Mn_4 on clean C54 TiSi2(001), unreacted with the surface
functional: PBEsol
remark: the same calculation in r2SCAN+rVV10 missed its lab check; rests on an intact structure that is metastable against reacting with the surface; its magnetic state differs between methods; the thin slab distorts; the surface is metastable, as it has a lower form
energy of the heaped or upright form less the flat-lying form: 1.21 eV

α-quartz SiO2 (space group P3221), Ge on Si's site next to Zr on Si's site, net spin 0 μB at charge 0 and 1 μB at charge -1
functional: r2SCAN
remark: the same atoms are lower as another defect; the pair isn't bound at some charges; one vibration describes it poorly; such values missed their lab check
Huang Rhys factor (charge 0, from the geometry of charge -1): 140
effective phonon energy (charge 0, along the 0/-1 configuration coordinate): 20 meV
effective phonon energy (charge -1, along the 0/-1 configuration coordinate): 23 meV
emission width at 0 K (hole capture at charge -1): 0.63 eV

tetragonal (P42/nmc) phase of HfO2 with cation-site V on 12.5% of cation sites and anion-site N on 6.25% of anion sites, fully relaxed, single Hf28V4O60N4 SQS
functional: r2SCAN+rVV10
remark: the tetragonal cell is distorted, and is tetragonal only on average
mean Bader charge of O: -1.34 e

amorphous In-Zn oxide (In:Zn = 1:1), O atom (neighbours Zn at 1.93 Å (which has 4 O), Zn at 2.04 Å (4 O), In at 2.20 Å (5 O), In at 2.43 Å (6 O); 2.5 Å from the defect) at an O vacancy holding one H (charge +1; as H on metal; the missing O was bonded to 2 In and 2 Zn; nearest metals Zn at 1.9 Å, In at 2.1 Å, In at 2.2 Å, Zn at 2.3 Å and Zn at 3.0 Å)
functional: HSE06 on r2SCAN geometries
remark: such values missed their lab check; a learned potential made the glass
quadrupole coupling C_Q of ¹⁷O: -2.49 MHz
field-gradient asymmetry η: 0.48

rutile tin dioxide (space group P4_2/mnm, No. 136), Ru incorporated on the Sn sublattice (RuSn), charge +1, spin 3/2, about D2h symmetry, nucleus: Sn with 6 O at 2.04 to 2.12 Å, 3.2 Å from the atom with the most spin, mean of 2 alike
functional: HSE06
remark: the isotropic part lacks core polarization
isotropic ¹¹⁹Sn hyperfine coupling a: -131 MHz
axial ¹¹⁹Sn hyperfine coupling b (A∥ = a + 2b): -6.03 MHz

Na-substituted ZnSe (F-43m, 3.12% Na occupancy on the Zn site, 6.9×10²⁰ cm⁻³), neutral dopants on a regular lattice, r2SCAN cell of the dopant-free crystal, SOC off
functional: LAK on r2SCAN geometries
remark: the same calculation in HSE06 missed its lab check
theoretical change in the band gap on doping (between the host-like band edges): 0.023 eV

clean cubic TaN(100) in a distorted geometry, surface Ta atom (bonded to 5 N, and to O of the adsorbate; 0.4 Å below the adsorbate-free surface's top heavy atom) beside reacted SiMe3(OMe) (split into C3H9Si (on N) and CH3O (on Ta)), surface concentration Γ = 0.65 nm⁻²
functional: PBEsol ΔSCF on r2SCAN+rVV10 geometries
remark: its lab check passed, but had no case like this; the thin slab distorts; the surface is metastable, as it has a lower form; the slab is probably too thin, so it may be 0.4 eV off; its calibration, in a metal, may not carry over; other products may be lower
core-level Ta 4f7/2 binding energy (from the Fermi level, calibrated to one measured line): 24.00 eV

clean Ir(111) single-crystal surface, ordered monolayer of the amine C18H39N (R-NH2 → RNH2*, R = octadecyl), 3.93 molecules/nm², 1 per cell
functional: r2SCAN+rVV10 on rev-vdW-DF2 geometries
remark: not checked against measurements
work function of the uncoated surface: 5.63 eV

hexagonal La2O3 (space group P-3m1), Ge on La's site next to Si on La's site, charge +1, spin 1/2, about C1 symmetry, nucleus: Si with 4 O at 1.64 to 1.67 Å and 2 La at 3.24 to 3.25 Å, part of the defect, 3.73 Å from the atom with the most spin
functional: r2SCAN on HSE06 geometries
remark: this charge is never the stable one
net spin on the atom (in its Voronoi cell): 0.001 electrons

initially bare Si(100), with buckled dimers (p(2×2)), then modified (added H: 1.7 per nm²), recoil ejection of SiH from the surface, kick along the outward normal to the group SiH as a whole, which has 3 Si-Si bonds to the surface and whose Si lies 1.38 Å below the highest atom, 1.18 nm² cell at 0 K, one trajectory after a recoil of 9.505 eV
functional: r2SCAN molecular dynamics
kinetic energy of the SiH along the normal (at 74.69 fs): 1.19 eV
kinetic energy of the SiH along the normal (at 94.27 fs): 1.06 eV
kinetic energy of the SiH along the normal (at 114.07 fs): 1.02 eV
kinetic energy of the SiH along the normal (at 131.67 fs): 1.00 eV

interstitial O near the interface of orthorhombic Hf0.5Zr0.5O2(100) on amorphous SiO2, 0.4 Å into the orthorhombic Hf0.5Zr0.5O2 from interface 2, bonded to 1 Hf + 1 Si + 1 Zr at charge +2, bonded to 1 Hf + 1 Si + 1 Zr at charge -2
functional: HSE06
remark: one site in one model; the defect moves or rebonds away from this site; this method missed its lab check; includes rebonding
vertical level above valence band of orthorhombic Hf0.5Zr0.5O2 (charge +1 to 0): 3.95 eV
relaxation energy after the vertical transition (charge +1 to 0): 2.47 eV
mass-weighted displacement ΔQ between the charge states (+1/0): 5.2 amu^½ Å

second transition state in the aqueous oxidation of the Si-Si bond of SiH(OH)-Si on an edge of a ten-atom cage cut from silicon and capped with H, as on a (100) face (a cluster model of silicon) by H2SO5, 3 further explicit waters, etchant at 1 mol/L, its parts already together, multistep oxidation; at this point: Si-O forms, Si-Si breaks, O-O breaks and H transfer
functional: B3LYP-D4/C-PCM
Si-Si distance (bond to the leaving group): 2.420 Å
magnitude of the imaginary frequency: 281 cm-1

gaseous Mg(OAc), name: (acetato)magnesium
functional: binary-encounter-Bethe (BEB) theory on G0W0 levels//ωB97X-D3(BJ)
remark: not checked against measurements
total electron-impact ionization cross section at 8 eV: 0.250 Å²
total electron-impact ionization cross section at 10 eV: 0.783 Å²
total electron-impact ionization cross section at 12 eV: 1.30 Å²
total electron-impact ionization cross section at 15 eV: 2.39 Å²
total electron-impact ionization cross section at 20 eV: 4.53 Å²
total electron-impact ionization cross section at 30 eV: 7.57 Å²

H-terminated Ge(100)-(2×1) (one H per dimer atom), etch step (*Ge)2(*GeH)Ge(OCH3) + HCl(g) → (*Ge)2GeCl(OCH3) + *GeH2 (HCl breaking the Ge-Ge dimer bond), 1.28 nm² supercell
functional: HSE06-D3(BJ)//r2SCAN+rVV10 with a ωB97M-V cluster correction
remark: r2SCAN+rVV10 missed its lab check on barriers
transition-state energy (relative to the separated reactants): 1.33 eV
reverse barrier: 2.07 eV

C vacancy near the nitrided SiO2/4H-SiC interfaces on both polar faces, 3.2 Å into the 4H-SiC from interface 2, the C face, (000-1), of 4H-SiC against nitrided SiO2, at a site bonded to 4 Si
functional: TASK
remark: one site in one model; shallow levels aren't counted; includes a wider rearrangement of the stack; the carrier is trapped on other atoms nearby; involves a charge that breaks a bond of the interface's own
stable charge with the Fermi level at the VBM of 4H-SiC: 2 e
stable charge with the Fermi level at the CBM of 4H-SiC: -2 e

rearranged NH2/NH-functionalized a-Si3N4 surface, one impact of a neutral 5 eV H atom, θ = 0°, aim point 0.1 Å from the topmost Si atom, impact parameters 0.60 Å to H at 0.7 Å above the top and 0.66 Å to N at the top, T = 0 K, depth positive below the host's topmost atom and negative above
functional: r2SCAN molecular dynamics
remark: one trajectory, not a mean; a learned potential made the glass
depth of the projectile (at 0.3 fs): -3.49 Å
depth of the projectile (at 2.3 fs): -2.86 Å
depth of the projectile (at 4.4 fs): -2.23 Å
depth of the projectile (at 6.4 fs): -1.61 Å
depth of the projectile (at 8.5 fs): -1.08 Å
depth of the projectile (at 8.9 fs): -1.00 Å